Q: What does HISS give for W on Ga's site with added H near the interface of amorphous SiO2 on amorphous InGaZnO4 (model 2) (6.8 Å into the a-InGaZnO4 from interface 1) (remark: one site in one model; shallow levels aren't counted; includes a wider rearrangement of the stack)?
A: The stable charge across the gap of amorphous InGaZnO4 is 4 e.